* pyrite-type magnesium ditelluride: r2SCAN high-frequency dielectric constant ε_∞ used in the AMSET calculation 8.7, deformation potential E_def of the valence band 1.4 eV, p-type zT_max at room temperature for an assumed κ_lat 1.10, AMSET hole mobility along the second-best axis at room temperature 53 cm² V⁻¹ s⁻¹, POP share of the total hole scattering rate at room temperature (pure crystal) 94 %, p-type conductivity at p = 10¹⁹ cm⁻³ and 300 K (AMSET) 83 S/cm
* YAg3Al2 (P6/mmm): r2SCAN formation energy -0.3 eV atom⁻¹